Formula; Symmetry; Case; Theory; Remark; Result
HfMoPt₄Si₆; No. 6; neutral Pt monovacancy (site 1 of 4), 24-atom cell; PBEsol; -; density of states within about 0.4 eV of the Fermi energy 0.302 states/eV per atom
MgZrIrAl; No. 216; (110) facet, 9.0 Å film; LDA; doubtful: it includes the strain energy of another functional's geometry; γ_surf 1.8 J/m2
Sc4RhPd2Ga; R-3m; (10-10) surface, 6.7 Å film; r2SCAN; -; "avg. NN distance r_NN 2.673 Å; vertical distance between the film's topmost and bottommost nuclei 5.437 Å; smallest interatomic separation 2.532 Å"
MnBi₂S₄; No. 141; substitutional Ag impurity at the Mn site, 1 in 4; HSE06; -; "calculated largest eigenvalue gap in the neighborhood of the Fermi level 1.688 eV; calculated highest occupied to lowest unoccupied eigenvalue gap 0.000 eV; total magnetic moment per cell 4 μ_B; maximum atom-resolved spin moment 4.394 μ_B"
AgCu₈; No. 148; (0001) facet, 18.8 Å film; PBEsol; -; calculated band gap 0.0 eV
MgZr₃Pt₂PdAl₂; No. 8; neutral Al-on-Pt antisite defect, 27-atom cell, from the pure elements; r²SCAN+SOC; doubtful: it includes the strain energy of another functional's geometry; ΔE_f 1.8 eV
yttrium tribromide; -; neutral Br-on-Y antisite defect in a sheet, 32-atom cell; HSEsol; -; E_vac − E_CBM 6.8 eV
SrPdIn; No. 62; (001) facet, 16.9 Å film; PBEsol; -; density of states within about 0.2 eV of the Fermi energy 0.590 states/eV per atom
MgHg₃SeTe₃; No. 160; (112̄0) facet, 11.3 Å film; MS-PBEl; doubtful: it includes the strain energy of another functional's geometry; γ_surf 0.1 J/m2
CoPt₂Ni; No. 166; (112̄0) facet, 5.3 Å film; HISS; -; E_vac − E_F 4.6 eV
Y₄CN; No. 74; -; HSE06; doubtful: it includes the strain energy of another functional's geometry; E_form -0.8 eV/atom
In₃GaAl₄Sb₇As; No. 6; -; r2SCAN; -; cell volume per atom 31 Å^3/atom
Hf₂Nb₂SeS₃Te₄; No. 1; -; HSE06+D3(BJ); doubtful: it includes the strain energy of another functional's geometry; E_form -1.0 eV/atom
FePd5; -; (010) film, about 11 Å thick, with Pt for the outermost Pd; HSE06; -; net magnetic moment μ 0.9 μB/atom
ErCuPb; No. 186; -; r2SCAN; -; calculated band gap 0.0 eV
Sc2GaAlN4; C2/m; -; LDA; -; harmonic mean of the directional hole effective masses 0.615 m_e
BaMg2Si2; I4/mmm; (100) surface, 13.8 Å film; LDA; -; density of states within about 0.2 eV of the Fermi energy 0.380 states/eV per atom
Ba₂HgSb₂; No. 36; -; PBEsol; -; calculated highest occupied to lowest unoccupied eigenvalue gap 0.102 eV
SrAl₂Te₄; No. 66; neutral Al monovacancy, 28-atom cell, from the pure elements; optB88-vdW; doubtful: it includes the strain energy of another functional's geometry; ΔE_f 3.0 eV
Hf₆In₂S; No. 225; -; PET-OMAD-S+D3(BJ) (machine-learned potential); -; "modulus of rigidity (Hill average) 35.31 GPa; Young's modulus E in the Hill approximation 95.92 GPa; elastic stiffness c11 148.5 GPa; elastic stiffness c12 94.70 GPa; elastic stiffness c44 42.35 GPa; Hill-averaged Poisson ratio 0.358"
In₇GaAs₇Sb; No. 8; -; HSE06; -; "calculated largest eigenvalue gap in the neighborhood of the Fermi level 0.360 eV; calculated highest occupied to lowest unoccupied eigenvalue gap 0.360 eV"
CaMg₁₁Pd; No. 12; neutral Pd monovacancy, 52-atom cell; HISS; -; density of states within about 0.4 eV of the Fermi energy 0.406 states/eV per atom
Cd₅STe₄; No. 8; substitutional As impurity at the Te site (site 4 of 4), 1 in 12; mBEEF; doubtful: it includes the strain energy of another functional's geometry; ΔE_sub 1.7 eV
LaHf₂Ir₂; No. 139; -; PBEsol; -; "elastic stiffness c33 193.2 GPa; elastic stiffness c44 25.53 GPa; Hill-averaged Poisson ratio 0.388; longitudinal sound velocity v_l (polycrystalline) 3.746 km/s; isotropic aggregate V_S 1.604 km/s; Debye temperature from elastic constants 192.9 K"